First-principles data

[r²SCAN] La3Pd8Sb4 (space group Fm-3m): net moment = 0.00 μB/atom
[r²SCAN] CuAuSe3S (space group P21/m): shear modulus = 25 GPa, Young's modulus = 62 GPa
[r²SCAN] Sc4Ca3Li2O8 (space group #164): bulk modulus = 143 GPa
[r2SCAN+rVV10] Bi2O3 (space group C2/c), (10-1) surface: ionization energy = 5.17 eV
[HSE] CdHgS4 (space group #14): theoretical band gap = 1.31 eV
[HSE06+D3] MgGe4S2 (space group #166): volume = 21.1 Å³/atom
[r²SCAN] AlPtLi2 (space group #216): shear modulus = 41 GPa, Young's modulus = 106 GPa
[r2SCAN+rVV10] SmTl2Cl5(010) surface (space group #62): surface energy = 0.36 J/m2
[r2SCAN+rVV10] KOF (space group I4mm): density = 2.55 g/cm³, energy above competing phases = 760 meV/atom, cohesive energy = 2.79 eV/atom
[r²SCAN] Mo2WMgN6(01-15) surface (space group #160) (remark: may be polar): surface energy = 2.90 J/m2
[r2SCAN's bands fitted to HSE06's (with spin-orbit coupling)] Bi2Sn2Sr7 (space group #166), temperature: 900, bands: hse06, doping: 19: band gap of the bands used, in HSE06 with spin-orbit coupling, negative for an overlap = 1.04 eV
[r2SCAN+rVV10] NaGe2Br5(11-1) surface (space group #5): surface energy = 0.16 J/m2
[r²SCAN] Au4NaRb (space group #216): net moment = 0.00 μB/atom
[r²SCAN] Ti4ZnN5 (space group #87): volume = 9.6 Å³/atom
[r2SCAN+U] AuCuCs2O2 (space group #136): shear modulus = 10 GPa, Young's modulus = 27 GPa
[HSE] GaAg3Cs2Te4 (space group #72): theoretical band gap = 1.93 eV
[r²SCAN] Pd5B2 (space group #15): net moment = 0.00 μB/atom
[r2SCAN+rVV10] LiNbO2 (space group P63/mmc): density = 5.80 g/cm³, energy above competing phases = -124 meV/atom, cohesive energy = 6.18 eV/atom
[a photodiode's simulation (drift-diffusion, with HSE06's gap and AMSET on r2SCAN's bands)] NaTlCl2 (space group R-3m), wavelength: 193, thickness: 2000, diameter: 80, bias: 5, gap: HSE06, bands: semilocal: photodiode bandwidth = 0.60 GHz, quantum efficiency at 193 nm = 100 %, bandwidth-efficiency product = 0.60 GHz, saturation current density = 47.8 A/cm²
[r²SCAN] SnGeO4 (space group #14): volume = 10.6 Å³/atom
[r²SCAN] La2B8O15 (space group #13): density = 4.62 g/cm³, energy above competing phases = 10 meV/atom, cohesive energy = 6.90 eV/atom
[DD-r2SCANH] Al3Be4Si5C7N3 (space group #160): excess of the least direct gap over the band gap by DD-r2SCANH = 1.59 eV
[HSE] cesium tungstate (space group #62): theoretical least direct gap = 6.40 eV, theoretical band gap with spin-orbit coupling = 6.40 eV
[r²SCAN] Ag3Ge5P6(110) surface (space group #217) (remark: may be polar): surface energy = 0.96 J/m2